Simulation summary

[DFT-PBE] SnSi₃C₂Ge₂ [#8], under biaxial strain of -1% in the (010) plane: D(E) averaged from about 0.2 eV below to about 0.2 eV above EF = 0.265 states/eV per atom, strain energy = 1.992 meV per atom, avg. in-plane stress (+ = tension) = -1.833 GPa
[DFT (LDA)] Sn₂Ag₃Co₃ [#166]: D(E) averaged from about 0.2 eV below to about 0.2 eV above EF = 1.261 states/eV per atom, spin polarisation of the electronic states near the Fermi level = -65.38 %, largest atomic spin magnetic moment = 1.371 Bohr magnetons
[DFT-PBEsol] AlPbGeH [#156], under uniaxial strain of +3% in the [0001] direction: D(E) averaged from about 0.2 eV below to about 0.2 eV above EF = 0.125 states/eV per atom, strain energy = 2.019 meV per atom, axial stress under uniaxial loading (tensile positive) = 1.061 GPa
[DFT-PBEsol] Ag₂AuAsS₄ [#111] (remark: doubtful): D(E) averaged from about 0.2 eV below to about 0.2 eV above EF = 0.266 states/eV per atom
[DFT-PBE] FeOCl, sheet (remark: not the ground state): D(E) averaged from about 0.2 eV below to about 0.2 eV above EF = 0.589 states/eV per atom, spin polarisation of the electronic states near the Fermi level = -5.66 %, largest atomic spin magnetic moment = 3.921 Bohr magnetons
[LDA+SOC] NbTaZr₂N₄ [#187], (112̄0) plane strained biaxially by +1.5%, remaining dimensions unchanged: D(E) averaged from about 0.2 eV below to about 0.2 eV above EF = 0.392 states/eV per atom
[DFT-PBEsol] GeCuTe2 [P4/mmm] (remark: doubtful): D(E) averaged from about 0.2 eV below to about 0.2 eV above EF = 0.557 states/eV per atom, average vF = 5.640 10⁵ m/s
[PW91] B2 MgAu [#221]: D(E) averaged from about 0.2 eV below to about 0.2 eV above EF = 0.271 states/eV per atom
[TPSS] NbTi₃Si₄ [#47]: D(E) averaged from about 0.2 eV below to about 0.2 eV above EF = 0.575 states/eV per atom
[vdW-DF-cx] Co₂WSi [#225]: D(E) averaged from about 0.2 eV below to about 0.2 eV above EF = 1.400 states/eV per atom, average vF = 2.031 10⁵ m/s, spin polarisation of the electronic states near the Fermi level = -42.32 %, largest atomic spin magnetic moment = 0.340 Bohr magnetons
[DFT-PBEsol] Li2V2O3Te3 [R3]: D(E) averaged from about 0.2 eV below to about 0.2 eV above EF = 0.323 states/eV per atom, spin polarisation of the electronic states near the Fermi level = 56.45 %
[DFT-PBEsol] VNb₄N₅ [#187], under biaxial strain of -1% in the (0001) plane: D(E) averaged from about 0.2 eV below to about 0.2 eV above EF = 0.132 states/eV per atom, strain energy = 5.166 meV per atom, avg. in-plane stress (+ = tension) = -7.889 GPa